Calculated properties

compound, space group, functional, result
RhSeBr, P21/m, r²SCAN+rVV10 shifted to the HSE06 gap, refractive index at long wavelengths 3.10; electronic permittivity 9.63; refractive index at 589 nm 3.96; birefringence at long wavelengths 0.432; birefringence at 589 nm 0.358; onset of direct absorption at 1 per μm 1.85 eV
Br₆LiRb₂Sb, "Fm3̄m, cubic", r²SCAN+rVV10 shifted to the HSE06 gap, refractive index at long wavelengths 2.03; electronic permittivity 4.12; refractive index at 589 nm 2.15; Abbe number 11; onset of direct absorption at 1 per μm 3.49 eV; theoretical onset above band gap 0.52 eV
La₂O₅Te₂Zr₂, "I4/mmm, tetragonal", r²SCAN+rVV10 shifted to the HSE06 gap, refractive index at long wavelengths 2.49; electronic permittivity 6.19; refractive index at 589 nm 2.72; birefringence at long wavelengths 0.028; birefringence at 589 nm 0.093; onset of direct absorption at 1 per μm 2.32 eV
TaBr₅ (tantalum pentabromide), "C2/m, monoclinic", r²SCAN+rVV10 shifted to the HSE06 gap, refractive index at long wavelengths 2.24; electronic permittivity 5.03; refractive index at 589 nm 2.43; birefringence at long wavelengths 0.127; birefringence at 589 nm 0.197; Abbe number 7.2
F₅HfK, "Immm, orthorhombic", r²SCAN shifted to the HSE06 gap, refractive index at long wavelengths 1.37; electronic permittivity 1.89; refractive index at 589 nm 1.38; birefringence at long wavelengths 0.039; birefringence at 589 nm 0.041; Abbe number 89
C₂₂H₃₂NiO₄P₂S₄, "P1̄, triclinic", r²SCAN+rVV10 shifted to the HSE06 gap, refractive index at long wavelengths 1.75; electronic permittivity 3.06; refractive index at 589 nm 1.78; birefringence at long wavelengths 0.138; birefringence at 589 nm 0.151; Abbe number 32
CsZnScS3, Cmcm, r²SCAN+rVV10 shifted to the HSE06 gap, refractive index at long wavelengths 2.25; electronic permittivity 5.05; refractive index at 589 nm 2.36; birefringence at long wavelengths 0.126; birefringence at 589 nm 0.164; Abbe number 14
F₁₂Os₂Ra, "P1̄, triclinic", r²SCAN+rVV10 shifted to the HSE06 gap, refractive index at long wavelengths 1.67; electronic permittivity 2.79; refractive index at 589 nm 1.69; birefringence at long wavelengths 0.023; birefringence at 589 nm 0.025; Abbe number 39
C12H10MnN4O10, C2/c, r²SCAN+rVV10 shifted to the HSE06 gap, refractive index at long wavelengths 1.74; electronic permittivity 3.04; refractive index at 589 nm 1.78; birefringence at long wavelengths 0.180; birefringence at 589 nm 0.199; Abbe number 26
As₂Ge₃Te₆, "R3̄m, rhombohedral", r²SCAN+rVV10 shifted to the HSE06 gap, refractive index at long wavelengths 8.04; electronic permittivity 64.7; refractive index at 589 nm 4.45; birefringence at long wavelengths 0.722; birefringence at 589 nm 0.047; onset of direct absorption at 1 per μm 0.55 eV
C₁₁H₁₀Br₂N₄, "C2/c, monoclinic", r²SCAN+rVV10 shifted to the HSE06 gap, refractive index at long wavelengths 1.82; electronic permittivity 3.33; refractive index at 589 nm 1.88; birefringence at long wavelengths 0.344; birefringence at 589 nm 0.392; Abbe number 19
TlCaTeBr, R3m, r²SCAN+rVV10 shifted to the HSE06 gap, refractive index at long wavelengths 2.41; electronic permittivity 5.82; refractive index at 589 nm 2.62; birefringence at long wavelengths 0.023; birefringence at 589 nm 0.012; Abbe number 8.6